Crystal & Space group & Case & Method & Remark & E$_{vac}$ − E$_{F}$ [eV] \\
\hline
TiMoN & I41md & (110) surface, 5.9 Å film & WC & - & 3.15 \\
Ba$_{2}$Bi & I4/mmm & (100) surface plane, 7.8 Å film & GGA-PBEsol & - & 2.64 \\
TaMoS2Se2 & - & sheet & TASK & doubtful & 5.92 \\
Fe$_{5}$Co$_{6}$Al & Immm & (001) surface plane, 11.9 Å film & HSE & - & 4.90 \\
ScCuGa$_{2}$ & Cmcm & (010) surface plane, 9.6 Å film & optPBE-vdW & - & 3.84 \\
BaMgAu2Zn2 & P-3m1 & (10-10) surface, 3.9 Å film & r²SCAN & doubtful & 3.99 \\
Ti2WSi2 & P4/mbm & (100) surface, 9.7 Å film & GGA-PBEsol & - & 4.33 \\
Nb$_{4}$InTe$_{4}$Se$_{4}$ & F-43m & (001) surface plane, 16.5 Å film & r2SCAN+D3(BJ)-ATM & - & 5.10 \\
SrCuPtGe2 & I-4m2 & (100) surface, 8.6 Å film & GGA-PBEsol & - & 3.85 \\
Ru$_{2}$IrO$_{6}$ & P-3m1 & (10-11) surface plane, 11.2 Å film & GGA-PBEsol & - & 5.72 \\
La2Rh2Ga & Cmce & (110) surface, 10.1 Å film & r2SCAN+SOC & - & 3.08 \\
Mg$_{3}$Ga & - & (111)-oriented film, about 12 Å thick, with In for the outermost Ga & SCAN+rVV10 & - & 3.90 \\
YbHgSn & P6$_{3}$mc & (11-20) surface plane, 4.8 Å film & r²SCAN & doubtful: the cells may differ in a second way, such as a distortion that only some of them made, so their differences needn't come from the stated change & 4.10 \\
Ni5Ge & Cmmm & (100) surface, 5.3 Å film & r²SCAN & - & 4.86 \\
MgSc$_{6}$Cu$_{5}$ & Cmmm & (010) surface plane, 6.9 Å film & GGA-PBEsol & - & 3.49 \\
SrCaAuAg & - & (110)-oriented film, about 8 Å thick, with Hg for the outermost Ag & GGA-PBEsol & - & 2.90 \\
Hf3VTe8 & R-3m & sheet, 1 layer & GAM & doubtful & 4.76 \\
HfZrTi2Se8 & - & Br substituting for Se (next to 2 Ti and 1 Zr) in a sheet, 1 in 32 & rev-vdW-DF2 & - & 5.35 \\
Al$_{2}$Cu & P2$_{1}$/m & (010) surface plane, 9.7 Å film & r2SCAN+D4 & - & 4.35 \\
La$_{3}$Al$_{4}$Ge$_{2}$ & C2/m & (010) surface plane, 8.6 Å film & rev-vdW-DF2 & - & 3.93 \\
FeCoTe4 & P2/m & sheet, 2 layers & rVV10 & - & 4.90 \\
Ag$_{2}$Te$_{3}$ & Immm & (001) surface plane, 9.9 Å film & HSE & doubtful & 5.01 \\
ZrCoNiSn & F-43m & (110) surface plane, 11.0 Å film & LDA & - & 4.21 \\
BaNiGa$_{2}$ & R-3m & (11-20) surface plane, 10.4 Å film & r2SCAN-L & - & 2.90 \\